DFT results

PET-OMat-S (machine-learned potential) run on tetragonal Ag4Cu4Ru (I4/mmm, no. 139) finished: compression modulus = 123 GPa
PET-OMat-S (machine-learned potential) run on rhombohedral HgNi2AgSc4 (R-3m, no. 166) finished: C44 = 22.66 GPa, Poisson's ratio from the Hill-averaged bulk and shear moduli = 0.375, longitudinal sound speed in the polycrystalline material = 4.246 km s⁻¹, speed of sound (shear waves, polycrystal) = 1.899 km s⁻¹, elastic Debye temperature θD = 241.1 K
TM run on rhombohedral Al2NP (R3m, no. 160), P = 6 GPa finished: cell volume per atom = 14.1 Å3/atom
N12 run on rhombohedral Ga2BaP2O7 (R32, no. 155) (remark: doubtful: the cell's symmetry or starting geometry may have kept it from a lower structure) finished: cell volume per atom = 16.8 Å3/atom
HSE06 hybrid DFT run on V2Pd3Pt3 (Pmmm), on the lattice of Nb2Pd3Pt3 finished: magnetic moment per atom = 0.37 μB/atom
MACE-MPA-0 (machine-learned potential) run on trigonal Pb2ScLiO6 (P-31m, no. 162) (remark: without LO-TO splitting) finished: highest optical phonon frequency at Γ = 586 1/cm
DFT (PBEsol) run on monoclinic Au3Cu3Pt2 (P2/m, no. 10) finished: calculated band gap Eg = 0.00 eV
PBEsol+D3 run on trigonal Cu2Mg2Ba3As4 (P-3m1, no. 164), +2% uniaxial strain parallel to [11-20] finished: calculated band gap Eg = 0.21 eV
DFT (PBEsol) run on tetragonal MoW3O12 (I4mm, no. 107), -1.2% uniaxial strain parallel to [100] finished: calculated band gap Eg = 0.32 eV
DFT (PBEsol) run on orthorhombic In2Ba2O5 (Ima2, no. 46), -2% uniaxial strain parallel to [010] (remark: doubtful) finished: mh* (harmonic average over directions) = 0.685 m_e
PET-OMAD-S (machine-learned potential) run on LuYTl6 (P4/mmm) finished: lowest zone-center optical phonon frequency (negative if imaginary) = 41.93 1/cm
rev-vdW-DF2 run on monoclinic Bi7SbTe12 (Pm, no. 6) finished: formation energy = -0.16 eV atom⁻¹
SevenNet-l3i5 (machine-learned potential) run on tetragonal Sn2Ag6Sr (P4/mmm, no. 123) (remark: doubtful: it relaxed to a cell whose proportions differ from the given one's by over 8%) finished: lowest zone-center optical phonon frequency (negative if imaginary) = 29.56 1/cm
r2SCAN meta-GGA run on tetragonal VRb2Br5 (I4mm, no. 107) finished: magnetic moment per atom = 0.25 μB/atom
HSE12s run on orthorhombic HgZnCdMgTe4 (Pmm2, no. 25), -2% uniaxial strain parallel to [010] finished: calculated direct band gap = 1.461 eV
DFT (PBEsol) run on tetragonal LaKI4 (P4/mmm, no. 123) finished: compression modulus = 20 GPa
SevenNet-l3i5 (machine-learned potential) run on trigonal AlInPSb (P3m1, no. 156) finished: Hill shear modulus = 24.32 GPa, VRH Young's modulus = 62.62 GPa, C11 = 79.34 GPa, C12 = 30.48 GPa, C13 = 30.51 GPa, C33 = 103.3 GPa
AM05 run on monoclinic Zn4PbS2Te3 (Cm, no. 8), with the lattice vectors of CdZn4S2Te3 finished: calculated band gap Eg = 1.57 eV
DFT (PBEsol) run on tetragonal Sn2LaCsO6 (P4/mmm, no. 123) finished: CBM effective mass = 0.18 m_e
r2SCAN meta-GGA run on rhombohedral SnPb3MgTe5 (R3m, no. 160) finished: calculated band gap Eg = 0.73 eV
HSE06 hybrid DFT run on tetragonal Al4GaN5 (I4/m, no. 87) (remark: doubtful) finished: CBM effective mass = 0.42 m_e
vdW-DF2 run on monoclinic Fe5InS8 (C2/m, no. 12) finished: density of states within about 0.4 eV of the Fermi energy = 0.766 states/eV per atom, spin polarization near the Fermi level = -16.42 %, largest single-site spin moment (m_max) = 0.866 μB
WC run on monoclinic Al2Ti2C3 (C2/m, no. 12), +2.25% [001]/[010] shear strain finished: calculated band gap Eg = 0.00 eV
N12 run on hexagonal NiTiGe (P-62m, no. 189), P = 10 GPa finished: cell volume per atom = 12.8 Å3/atom